formula	case	functional	remark	result
hydroxylated monoclinic HfO2(-111), with 2.3 terminal OH, 2.3 bridging OH and 2.3 H2O per nm²	S atom (in SH; bonded to H, and to Hf of the surface; accepting 2 H bonds from O) of reacted H2S (split into SH (on Hf) and H (on O)), coverage 0.76 per nm²	r2SCAN ΔSCF on r2SCAN+rVV10 geometries	not checked against measurements; other products may be lower	XPS chemical shift of S 2p3/2 vs. S bonded to 2 H in H₂S(g) -3.87 eV; initial-state contribution to the sulfur 2p3/2 chemical shift from sulfur with 2 bonded hydrogen neighbours in H₂S vapour -1.53 eV; screening contribution to the S 2p3/2 binding energy shift with respect to S bound to 2 H atoms in gaseous H₂S -2.34 eV
Si(100)-(2×1), with one OH and one H on each dimer, and every OH on the same side of the row	S atom (in a molecule with no bond to the surface; bonded to 3 O and C; accepting an H bond from O) of intact adsorbed MeSO3H, coverage 0.85 per nm²	r2SCAN ΔSCF on r2SCAN+rVV10 geometries	not checked against measurements; the surface is metastable, as it has a lower form; at best metastable, as a reacted form is lower	ΔE_B(S 2p3/2) relative to gas-phase MeSO3H (S bound to 3 O and C) -1.30 eV; initial-state part of the S 2p3/2 shift (relative to S bonded to 3 O and C in gaseous MeSO3H) 0.22 eV; final-state (screening) part of the S 2p3/2 shift (relative to S bonded to 3 O and C in gaseous MeSO3H) -1.52 eV
hydroxylated anatase TiO₂(001) surface (4.7 terminal OH/nm²)	S atom (in CH3O3S; bonded to 3 O and C) of reacted MeSO3H (split into CH3O3S (on Ti) and H (on O)), adsorbed at an areal density of 0.78/nm²	PBEsol ΔSCF on r2SCAN+rVV10 geometries	not checked against measurements; the real surface's full reconstruction is left out; other products may be lower	ΔE_B(S 2p3/2) relative to gas-phase MeSO3H (S bound to 3 O and C) -0.77 eV
hydroxylated (0001) surface of α-Al₂O₃ with a bridging OH density of 15.3 nm⁻²	S atom (in a molecule with no bond to the surface; bonded to H and C; accepting an H bond from O, donating an H bond to O) of intact adsorbed PhSH, adsorbed at an areal density of 0.73/nm²	PBEsol ΔSCF on r2SCAN+rVV10 geometries	not checked against measurements	core-level S 2p3/2 binding-energy shift (relative to S bonded to H and C in gaseous PhSH) -1.54 eV